DFT results

ordered Hf0.5Zr0.25Ti0.25O2 (space group No. 25); optB88-vdW (remark: doubtful: the differences between the cells may be largely numerical noise or rounding); orientationally averaged effective hole mass (harmonic average): 1.202 m₀
GeSi4C5 (space group I-4), -2% uniaxial strain along [110]; PBEsol; calculated E_g (direct): 1.712 eV
LiBiI4 (space group No. 74), +1% (001) biaxial strain, out-of-plane dimension fixed; r2SCAN; orientationally averaged effective hole mass (harmonic average): 0.826 m₀; elastic strain energy: 0.519 meV/atom; direction-averaged in-plane stress σ_ip (positive for tension): 0.258 GPa
Sr2FeI6 (space group Fm-3m), at 4 GPa; LDA; V/N: 28.8 Å3/atom
ordered InP0.5As0.5 (space group No. 156); r2SCAN; V/N: 27.1 Å3/atom
ordered Sn0.5Ge0.5S, two-dimensional (2D) nanosheet, constrained to the SnGeSe2 lattice; HSE06@PBE; calculated E_g (direct): 2.227 eV
HfSnS4 (space group P-3m1); PBE+D3(BJ); bulk modulus K: 37 GPa
Bi6TeSe5 (space group P3m1); PBE+D3(BJ); V/N: 29.8 Å3/atom
InGaAl2N4 (space group P-42m); PBEsol; a: 4.562 angstrom; c-axis length: 4.546 angstrom; density ρ: 5.170 g/cm^3; average nearest-neighbor distance: 1.945 angstrom
La2IrIn8 (space group No. 123); SCAN; calculated VBM–CBM gap: 0.00 eV
Hf2Ti3N5 (space group I4/mmm); LDA; electronic DOS in a window of about ±0.2 eV centered on the Fermi energy: 0.387 states/eV per atom
Zr2CoNiSi4 (space group No. 6), +0.75% isotropic strain within the (001) plane; PBEsol; electronic DOS in a window of about ±0.2 eV centered on the Fermi energy: 0.349 states/eV per atom; elastic strain energy: 1.128 meV/atom; direction-averaged in-plane stress σ_ip (positive for tension): 1.684 GPa
Rb2LiVS4 (space group No. 70); r2SCAN; calculated VBM–CBM gap: 1.86 eV
8H-ZnS (space group No. 186); PBE; a: 3.851 angstrom; c-axis length: 25.18 angstrom; density ρ: 4.002 g/cm^3; average nearest-neighbor distance: 2.359 angstrom [experiment: a = 3.82, c = 24.96 Å (8H); ZnS (wurtzite, P63mc): density 4.1 g/cm³ (synthetic)]
ordered Sn0.25Si0.75C (space group No. 156), +2% isotropic strain within the (0001) plane; vdW-DF-cx; V/N: 12.4 Å3/atom
Cd3SeTe2 (space group No. 21); PET-OMat-S (machine-learned potential); V/N: 30.3 Å3/atom